First-principles data

Crystal  Case  Theory  Remark  Average displacement of the anions with respect to the cations [Å]  Effective anion charge averaged over the switching path [e]
polar orthorhombic (Pca21) Hf0.5Zr0.5O2 with Ge on 3.12% of the cation sites and Ti on 3.12% of the cation sites  stress-free, one quasi-random Hf15Zr15GeTiO64 cell, uniform polarization reversal with oxygen crossing the cation planes, through Pbcm  r²SCAN+rVV10  -  0.741  -2.04
polar Pca2₁ phase of ZrO2 with 6.25 cat.% In and compensating vacancies on 1.56% of O sites  Zr30In2O63 SQS (one configuration), (111) film strained biaxially by 0%, collective polarization reversal, anions crossing the cation planes, Pbcm-mediated  r²SCAN+rVV10  -  0.718  -2.02
polar Pca2₁ phase of Hf0.5Zr0.5O2 with 3.12 cat.% Ba and compensating vacancies on 1.56% of O sites  Zr16Hf15BaO63 SQS (one configuration), (001) film strained biaxially by +2%, collective polarization reversal, o-t-o path  r²SCAN+rVV10  the tetragonal structure is no minimum here, so the path may pass by others  0.472  -1.88
Si-substituted wurtzite AlN (cation-site fraction 6.25%) with compensating cation vacancies (cation-site fraction 2.08%)  (0001) film, 0% biaxial strain, Al44Si3N48 SQS cell, homogeneous polarization switching via the h-BN-like structure  r²SCAN+rVV10  -  1.180  -2.98
ZnO (wurtzite), Na content 16.7% and In content 16.7% of cation sites  stress-free, single Zn32Na8In8O48 special quasirandom structure, collective polarization reversal through the hexagonal-BN-like intermediate  r²SCAN+rVV10  -  1.167  -2.03
wurtzite GaN with 16.7% In on the cation sublattice  (0001) film, +3% biaxial strain, Ga40In8N48 SQS cell, homogeneous polarization switching via the h-BN-like structure  r²SCAN+rVV10  -  1.188  -3.08
polar Pca2₁ phase of HfO2 with 6.25 cat.% La and compensating vacancies on 1.56% of O sites  uniform switching with polar-spacer interchange, (001) film, ε_biax = -2%, one quasirandom Hf30La2O63 cell  r²SCAN+rVV10  -  0.569  -2.02
AlN (wurtzite), Sr content 12.5% and Ti content 12.5% of cation sites  stress-free, single Al36Sr6Ti6N48 special quasirandom structure, collective polarization reversal through the hexagonal-BN-like intermediate  r²SCAN+rVV10  -  1.178  -3.03
GaN (wurtzite), Sr content 8.33% and Hf content 8.33% of cation sites  stress-free, single Ga40Sr4Hf4N48 special quasirandom structure, collective polarization reversal through the hexagonal-BN-like intermediate  r²SCAN+rVV10  -  1.255  -3.00
wurtzite GaN with Ca on 25% of the cation sites and Ge on 25% of the cation sites  stress-free, one quasi-random Ga24Ca12Ge12N48 cell, uniform polarization reversal through the layered hexagonal structure  r²SCAN+rVV10  -  1.231  -3.03
wurtzite AlN with Ca on 8.33% of the cation sites and Ti on 8.33% of the cation sites  (0001) film at 0% biaxial strain, one quasi-random Al40Ca4Ti4N48 cell, uniform polarization reversal through the layered hexagonal structure  r²SCAN+rVV10  -  1.154  -3.01
wurtzite AlN with Ca on 16.7% of the cation sites and Hf on 16.7% of the cation sites  (0001) film at +3% biaxial strain, one quasi-random Al32Ca8Hf8N48 cell, uniform polarization reversal through the layered hexagonal structure  r²SCAN+rVV10  -  0.936  -3.14
AlN (wurtzite), Zn content 16.7% and Si content 16.7% of cation sites  (0001) film, -2% biaxial strain, Al32Zn8Si8N48 SQS cell, homogeneous polarization switching via the h-BN-like structure  r²SCAN+rVV10  -  1.273  -2.91
Pca2₁ ZrO2 with 3.12% Sc on cation sites and 1.56% H on anion sites  fully relaxed at zero stress, one Zr31ScO63H special quasirandom structure, uniform switching path that exchanges the polar and spacer layers  r²SCAN+rVV10  -  0.572  -1.95
polar Pca2₁ phase of Hf0.75Zr0.25O2 with 3.12 cat.% Sr and compensating vacancies on 1.56% of O sites  fully relaxed at zero stress, one Hf23Zr8SrO63 special quasirandom structure, uniform switching path that exchanges the polar and spacer layers  r²SCAN+rVV10  -  0.534  -1.95
polar Pca2₁ phase of HfO2 with 6.25 cat.% Nd and compensating vacancies on 1.56% of O sites  Hf30Nd2O63 SQS (one configuration), (001) film strained biaxially by -2%, collective polarization reversal, anions crossing the cation planes, Pbcm-mediated  r²SCAN+rVV10  -  0.685  -1.99
polar orthorhombic (Pca21) Hf0.5Zr0.5O2 with uncompensated vacancies on 1.56% of the O sites  (111) film at 0% biaxial strain, one quasi-random Hf16Zr16O63 cell, uniform polarization reversal through the tetragonal structure  r²SCAN+rVV10  -  0.592  -1.96
polar Pca2₁ phase of HfO2 with 6.25 cat.% Lu and compensating vacancies on 1.56% of O sites  uniform switching with polar-spacer interchange, (111) film, ε_biax = +2%, one quasirandom Hf30Lu2O63 cell  r²SCAN+rVV10  -  0.487  -1.93
polar orthorhombic ZrO2 (Pca2₁) with C on 1.56% of anion sites, charge-compensated by vacancies on 1.56% of O sites  mechanically free, Zr32CO62 cell, homogeneous polarization reversal along the pathway through the tetragonal polymorph  r²SCAN+rVV10  -  0.493  -2.02
polar Pca2₁ phase of Hf0.5Zr0.5O2 with 12.5 cat.% Gd and compensating vacancies on 3.12% of O sites  uniform switching with polar-spacer interchange, (001) film, ε_biax = +2%, one quasirandom Hf14Zr14Gd4O62 cell  r²SCAN+rVV10  -  0.401  -1.90
wurtzite-type AlN containing 8.33 at.% substitutional phosphorus on an anion basis  free of stress, Al48P4N44 per cell, coherent 180° polarization switching through the hexagonal layered form  r²SCAN+rVV10  -  1.192  -2.93
polar orthorhombic (Pca21) Hf0.5Zr0.5O2 with Mg on 6.25% of the cation sites and Ta on 12.5% of the cation sites  stress-free, one quasi-random Hf13Zr13Ta4Mg2O64 cell, uniform polarization reversal through the tetragonal structure  r²SCAN+rVV10  the tetragonal structure is distorted  0.550  -1.96
AlN (wurtzite), Mg content 8.33% and Ti content 8.33% of cation sites  (0001) film, +1% biaxial strain, Al40Mg4Ti4N48 SQS cell, homogeneous polarization switching via the h-BN-like structure  r²SCAN+rVV10  -  1.102  -3.03
wurtzite AlN with Be on 8.33% of the cation sites and Zr on 8.33% of the cation sites  stress-free, one quasi-random Al40Be4Zr4N48 cell, uniform polarization reversal through the layered hexagonal structure  r²SCAN+rVV10  -  1.125  -2.96
wurtzite ZnO with 8.33% Cd on the cation sublattice  (0001) film, +1% biaxial strain, Zn44Cd4O48 SQS cell, homogeneous polarization switching via the h-BN-like structure  r²SCAN+rVV10  -  1.177  -2.03
GaN (wurtzite), Be content 4.17% and Si content 4.17% of cation sites  stress-free, single Ga44Be2Si2N48 special quasirandom structure, collective polarization reversal through the hexagonal-BN-like intermediate  r²SCAN+rVV10  -  1.265  -2.97
ZrO2 (orthorhombic, Pca21, polar) with 1.56% of the anions replaced by Se  mechanically free, Zr32O63Se cell, homogeneous polarization reversal along the pathway through the tetragonal polymorph  r²SCAN+rVV10  the tetragonal structure is distorted  0.613  -1.96
polar Pca2₁ phase of Hf0.5Zr0.5O2 with 12.5 cat.% Sc and compensating vacancies on 3.12% of O sites  Hf14Zr14Sc4O62 SQS (one configuration), (111) film strained biaxially by +2%, collective polarization reversal, o-t-o path  r²SCAN+rVV10  the polar phase is strongly distorted  0.391  -1.95
wurtzite Al0.75Sc0.25N with Hf on 6.25% of the cation sites and compensating vacancies on 2.08% of the cation sites  (0001) film at -1% biaxial strain, one quasi-random Al32Sc12Hf3N48 cell, uniform polarization reversal through the layered hexagonal structure  r²SCAN+rVV10  -  1.025  -2.99
polar Pca2₁ phase of ZrO2 with 6.25 cat.% Ga and compensating vacancies on 1.56% of O sites  uniform switching with polar-spacer interchange, (111) film, ε_biax = 0%, one quasirandom Zr30Ga2O63 cell  r²SCAN+rVV10  -  0.453  -1.97
AlN (wurtzite), Sr content 4.17% and Si content 4.17% of cation sites  stress-free, single Al44Sr2Si2N48 special quasirandom structure, collective polarization reversal through the hexagonal-BN-like intermediate  r²SCAN+rVV10  -  1.189  -2.97
polar Pca2₁ phase of Hf0.5Zr0.5O2 with 6.25 cat.% Er and compensating vacancies on 1.56% of O sites  uniform switching with polar-spacer interchange, (001) film, ε_biax = +2%, one quasirandom Hf15Zr15Er2O63 cell  r²SCAN+rVV10  -  0.491  -1.87